When a Li–vacancy defect pair (Li_Mg–V_O) in periclase (magnesium oxide) (charge 0, spin 1/2, about C4v symmetry, nucleus: Mg with 5 O at 2.04 to 2.12 Å, 3.12 Å from the atom with the most spin, mean of 4 alike) is calculated with PBEsol on HSE06 geometries, the quadrupole coupling eQVzz/h of ²⁵Mg is 6.41 MHz and the net spin on the atom (in its Voronoi cell) is 0.125 electrons.